compound	space group	case	theory	remark	result
Ir₆MoTa₅	Pm	-	r²SCAN	-	density of states N(E) averaged over approximately E_F ± 0.4 eV 0.661 states/eV per atom; energy relative to the composition-weighted average of MoIr and TaIr in their Pmma forms -9.891 meV atom⁻¹
Ti₅MgN₆	C2/m	-	LDA	-	density of states N(E) averaged over approximately E_F ± 0.4 eV 0.324 states/eV per atom
Pd3Au12In	P4/mmm	Zn substituting for Pd (site 1 of 2), 1 in 6	HSE06	-	density of states N(E) averaged over approximately E_F ± 0.4 eV 0.272 states/eV per atom
PtSeTe	C2/m	neutral interstitial hydrogen atom, 36-atom supercell	r²SCAN	-	density of states N(E) averaged over approximately E_F ± 0.4 eV 0.322 states/eV per atom
HfZr3Ti2N4	Cm	-	r2SCAN+rVV10	-	density of states N(E) averaged over approximately E_F ± 0.4 eV 0.408 states/eV per atom
RhSrGeSi₂	I4mm	neutral vacant rhodium site, 25-atom supercell	HSE12	-	density of states N(E) averaged over approximately E_F ± 0.4 eV 0.293 states/eV per atom
Al₂C	P6₃/mmc	lead substitutional on aluminum, 1/36 substitution	PBEsol	-	density of states N(E) averaged over approximately E_F ± 0.4 eV 0.121 states/eV per atom
Sn₃Pt₂PdSc₃	P6̄2m	-	r²SCAN	-	density of states N(E) averaged over approximately E_F ± 0.4 eV 0.342 states/eV per atom
AlPt₄Mg₂Si₃	P4̄m2	neutral antisite platinum on the silicon sublattice (8-fold site), 40-atom supercell	optB86b-vdW	-	density of states N(E) averaged over approximately E_F ± 0.4 eV 0.354 states/eV per atom
(110)-oriented Ni₃Sr₂ surface	Cmce	d_slab = 6.7 Å	r²SCAN	-	density of states N(E) averaged over approximately E_F ± 0.4 eV 1.037 states/eV per atom
AuPdTi₆	Pm3̄	indium substitutional on palladium, 1/4 substitution	TM	-	density of states N(E) averaged over approximately E_F ± 0.4 eV 1.165 states/eV per atom
pyrite-type IrO₂	-	-	r²SCAN	-	density of states N(E) averaged over approximately E_F ± 0.4 eV 0.614 states/eV per atom
Sr3Mg2In9	C2/m	Ag substituting for In (8-fold site), 1 in 18	r2SCAN+rVV10	-	density of states N(E) averaged over approximately E_F ± 0.4 eV 0.316 states/eV per atom
BiInAg	F4̄3m	neutral vacant silver site, 24-atom supercell	PBEsol	-	density of states N(E) averaged over approximately E_F ± 0.4 eV 0.522 states/eV per atom
Ti4Co3	P63/m	-	r²SCAN	-	density of states N(E) averaged over approximately E_F ± 0.4 eV 0.627 states/eV per atom
NiMo₃	Pm3̄n	neutral vacant nickel site, 32-atom supercell	HSEsol	-	density of states N(E) averaged over approximately E_F ± 0.4 eV 0.784 states/eV per atom
Pd₅TiZr₂	I4/mmm	-	r2SCAN+D3(BJ)	-	density of states N(E) averaged over approximately E_F ± 0.4 eV 0.601 states/eV per atom
MoTi₄	P1̄	-	r²SCAN	-	density of states N(E) averaged over approximately E_F ± 0.4 eV 1.291 states/eV per atom
NbTa₂CrC₄	R3m	-	HSE12	-	density of states N(E) averaged over approximately E_F ± 0.4 eV 0.207 states/eV per atom; spin polarization near E_F -11.94 %; maximum atom-resolved spin moment 2.542 Bohr magnetons
Cu₄Sr₂GeP₃	P4̄m2	neutral vacant phosphorus site (5-fold site), 40-atom supercell	PBEsol	-	density of states N(E) averaged over approximately E_F ± 0.4 eV 0.286 states/eV per atom
YAgAl4Ge2	R-3m	Pb substituting for Ag, 1 in 4	HSE06	-	density of states N(E) averaged over approximately E_F ± 0.4 eV 0.265 states/eV per atom
NiCoFe₁₀	P1̄	-	HSE06	-	density of states N(E) averaged over approximately E_F ± 0.4 eV 0.372 states/eV per atom; spin polarization near E_F -41.78 %; maximum atom-resolved spin moment 3.121 Bohr magnetons; energy relative to the composition-weighted average of Fe₅Co and Fe₅Ni in their C2/m forms -3.981 meV atom⁻¹
Zn₃Pd₄Mg	P4/mmm	-	mBEEF	-	density of states N(E) averaged over approximately E_F ± 0.4 eV 0.242 states/eV per atom
CrPd9Ag2	P4/mmm	Ti substituting for Cr, 1 in 4	BEEF-vdW	not the ground state	density of states N(E) averaged over approximately E_F ± 0.4 eV 1.032 states/eV per atom; spin polarization near E_F 18.72 %; maximum atom-resolved spin moment 2.953 Bohr magnetons
Ru₆V₅Si	Cmmm	neutral vacant vanadium site (next to 8 Ru and 6 V), 36-atom supercell	r²SCAN	-	density of states N(E) averaged over approximately E_F ± 0.4 eV 0.870 states/eV per atom
TaNb3As2P2	C2	neutral As vacancy (site 2 of 2), 32-atom cell	HSE06	-	density of states N(E) averaged over approximately E_F ± 0.4 eV 0.258 states/eV per atom
Ni₇Ir	Fm3̄m	silver substitutional on nickel (next to 2 Ir and 10 Ni), 1/28 substitution	HSE06	-	density of states N(E) averaged over approximately E_F ± 0.4 eV 0.294 states/eV per atom; spin polarization near E_F -28.40 %; net spin magnetisation per cell 28.08 Bohr magnetons; maximum atom-resolved spin moment 1.137 Bohr magnetons
Ni₂VSi₃	R3m	-	HISS	-	density of states N(E) averaged over approximately E_F ± 0.4 eV 0.294 states/eV per atom
AlWO₄	Cmmm	lutetium substitutional on tungsten, Lu doping level: 12.5%	r2SCAN+SOC	-	density of states N(E) averaged over approximately E_F ± 0.4 eV 0.056 states/eV per atom
MgNaRb₂F₆	Fm3̄m	scandium substitutional on magnesium, 1/4 substitution	r²SCAN	-	density of states N(E) averaged over approximately E_F ± 0.4 eV 1.267 states/eV per atom
AgPdS₄	P2/c	neutral vacant palladium site, 24-atom supercell	PBEsol	doubtful: the cell's symmetry or starting geometry may have kept it from a lower structure	density of states N(E) averaged over approximately E_F ± 0.4 eV 0.538 states/eV per atom
Ga₇ZnCa₂	P4̄m2	neutral interstitial carbon atom, 30-atom supercell	PBEsol	-	density of states N(E) averaged over approximately E_F ± 0.4 eV 0.263 states/eV per atom